Simulation summary

r²SCAN+rVV10 gives AsN (space group Cm, monoclinic) an avg. Bader charge (As) of 0.02 e and an avg. Bader charge (N) of -0.02 e.

r2SCAN predicts that Ta2Mo2C3 (space group C2/m) has an avg. Bader charge (Ta) of 1.80 e, an avg. Bader charge (Mo) of 0.89 e and an avg. Bader charge (C) of -1.79 e.

r²SCAN+rVV10 predicts that CdAg6Te4 (space group I-42m, tetragonal) has an avg. Bader charge (Ag) of 0.17 e, an avg. Bader charge (Cd) of 0.61 e and an avg. Bader charge (Te) of -0.41 e.

r²SCAN+U gives MnAc2NaO6 (space group P2_1/c, monoclinic) an avg. Bader charge (Na) of 0.86 e, an avg. Bader charge (Mn) of 2.00 e, an avg. Bader charge (Ac) of 2.29 e and an avg. Bader charge (O) of -1.24 e.

r2SCAN predicts that AlNiPt2 (space group Cmmm, orthorhombic) has an avg. Bader charge (Pt) of -1.24 e, an avg. Bader charge (Ni) of 0.32 e and an avg. Bader charge (Al) of 2.16 e.

r²SCAN+rVV10 gives VMnTe4 (space group P2/m, monoclinic) an avg. Bader charge (Mn) of 0.83 e, an avg. Bader charge (V) of 1.14 e and an avg. Bader charge (Te) of -0.49 e.

r²SCAN+rVV10 gives Ag2NaRbCl4 (space group I222, orthorhombic) an avg. Bader charge (Rb) of 0.86 e, an avg. Bader charge (Na) of 0.88 e, an avg. Bader charge (Ag) of 0.53 e and an avg. Bader charge (Cl) of -0.70 e.

r2SCAN predicts that AlAg4Mg2Ba (space group R-3m, rhombohedral) has an avg. Bader charge (Ba) of 1.22 e, an avg. Bader charge (Mg) of 1.45 e, an avg. Bader charge (Ag) of -1.26 e and an avg. Bader charge (Al) of 0.94 e.